{"formula": "gaseous Hf(CF3)Cl3", "case": "name: trichloro(trifluoromethyl)hafnium", "xc": "binary-encounter-Bethe (BEB) theory on Hartree-Fock orbitals with an ωB97M-V threshold", "remark": "not checked against measurements; Hartree-Fock's electronic state may differ from DFT's", "total electron-impact ionization cross section at 100 eV [Å²]": 15.6, "total electron-impact ionization cross section at 200 eV [Å²]": 13.1, "total electron-impact ionization cross section at 500 eV [Å²]": 8.04, "total electron-impact ionization cross section at 1000 eV [Å²]": 4.97}
{"formula": "B-doped zinc-blende Ga0.75Sc0.25N (16.7% of cations replaced)", "case": "fully relaxed, single Ga28Sc12B8N48 SQS", "xc": "DFT-PBEsol", "remark": "not checked against measurements", "lattice constant a [Å]": 4.469}
{"formula": "polar orthorhombic (Pca21) Hf0.5Zr0.5O2 with Yb on 12.5% of the cation sites and compensating vacancies on 3.12% of the O sites", "case": "stress-free, one quasi-random Hf14Zr14Yb4O62 cell, uniform polarization reversal with oxygen crossing the cation planes, through Pbcm", "xc": "r2SCAN+rVV10", "mean travel of the anions relative to the cations [Å]": 0.771, "effective charge of an anion over its travel [e]": -2.01}
{"formula": "clean Si(001)-2×1", "case": "band of the umbrella of SiH3 bonded to Si (mixed with the wag of SiH2 bonded to C and Si; one mode per cell) at the reacting site after the step Si2H6(g) → Si2H5* + H* (at the two atoms of one dimer (bare Si and bare C)), 2.4 nm² cell", "xc": "r2SCAN+rVV10", "remark": "the product may have lower forms", "harmonic wavenumber [cm-1]": 860, "harmonic wavenumber with D in place of H [cm-1]": 672}